PET-OMAD-S+D3(BJ) (machine-learned potential) gives monoclinic In8Se7S [Pm, #6] a formation energy of -0.45 eV/atom.
PBE gives a sheet of MnBi2Se2Te2 [R-3m] (1 layer) (remark: doubtful: it includes the strain energy of another functional's geometry) a formation energy of -0.25 eV/atom.
PBEsol predicts that orthorhombic HfTiGe2Si2 [F222, #22] has a formation energy of -0.55 eV/atom.
r2SCAN+D3(BJ) gives rhombohedral Sb2SSeTe [R3m, #160] (remark: doubtful: it includes the strain energy of another functional's geometry) a formation energy of -0.23 eV/atom.
r2SCAN gives tetragonal Zn2TiO4 [P4322, #95] a formation energy of -2.39 eV/atom. In experiments on Zn2TiO4 (P4322), the formation enthalpy is -1649.8 kJ/mol (tetragonal, 298 K).
PET-OMAD-S (machine-learned potential) gives rhombohedral SnSi6C7 [R3m, #160] a formation energy of -0.04 eV/atom.
PET-OMat-S (machine-learned potential) gives 1T-TiSe2 [P-3m1] (remark: doubtful: it includes the strain energy of another functional's geometry) a formation energy of -1.08 eV/atom.
PW91 predicts that monoclinic Na8Ti3SnO12 [C2, #5] (remark: doubtful: it includes the strain energy of another functional's geometry) has a formation energy of -2.30 eV/atom.
PBE predicts that orthorhombic InGaAlSb3 [Imm2, #44] (remark: doubtful: it includes the strain energy of another functional's geometry) has a formation energy of -0.12 eV/atom.
PBE predicts that CsAuBr3 perovskite [I4/mmm, #139] has a formation energy of -1.00 eV/atom.
MACE-MPA-0 (machine-learned potential) predicts that CsRb2TaO8 [I-42m] has a formation energy of -1.61 eV/atom.
SevenNet-l3i5 (machine-learned potential) gives BaFe2S3 [Cmcm] a formation energy of -1.03 eV/atom.
r2SCAN predicts that tetragonal HfTaC2 [P4/mmm, #123] has a formation energy of -0.98 eV/atom.
r2SCAN gives monoclinic Pb2GeSi3C3Sn3 [Cm, #8] a formation energy of 0.55 eV/atom.
PBEsol predicts that tetragonal HfGeO4 [I41/a, #88] has a formation energy of -2.75 eV/atom.
rev-vdW-DF2 predicts that monoclinic Sb4S3Se3 [Pm, #6] has a formation energy of -0.32 eV/atom.